According to rev-vdW-DF2, the reaction Ir(CH2CHCH)* → Ir* + CH2CHCH* on Ir(100) has a length of the breaking Ir-C bond in the transition state of 2.51 angstrom, an absolute value of the transition-state imaginary frequency, frozen slab of 265 cm^-1, a net Bader charge of the adsorbate at the transition state of -0.29 e and a ΔE_ZPE‡ for the forward reaction of -0.03 eV.